formula & symmetry & method & result \\
\hline
Co4 Fe1 Pt1 & P6/mmm, #191 & r2SCAN & site moments (Fe) 3.06 μB; site moments (Co) 2.01 μB; site moments (Pt) 0.33 μB \\
Ba2CeRhO6 & Fm-3m & r2SCAN & site moments (Ce) -0.04 μB; site moments (Rh) 0.53 μB; site moments (O) 0.06 μB \\